Within r2SCAN on HSE06 geometries, Tc$_{Si}$ in zinc-blende Si$_{0.5}$Ge$_{0.5}$ (an ordered alloy, charge 0, spin 1/2, about D2d symmetry, nucleus: Tc with 4 Ge at 2.42 to 2.43 Å, part of the defect and with the most spin) (remark: transition-metal guests' couplings missed their lab check; the orbital term is left out, and may be large) is found to have an isotropic hyperfine coupling constant a$_{iso}$ of ⁹⁹Tc of -164 MHz and a technetium-99 anisotropic hyperfine coupling b (A∥ = a + 2b) of 78.5 MHz. Within r2SCAN on HSE06 geometries, Tc on C's site in C [Fd-3m] (charge 0, spin 1/2, about D2d symmetry, nucleus: Tc with 12 C at 1.83 to 2.59 Å, part of the defect and with the most spin) (remark: transition-metal guests' couplings missed their lab check; the orbital term is left out, and may be large) is found to have an isotropic hyperfine coupling constant a$_{iso}$ of ⁹⁹Tc of -186 MHz and a technetium-99 anisotropic hyperfine coupling b (A∥ = a + 2b) of 103 MHz.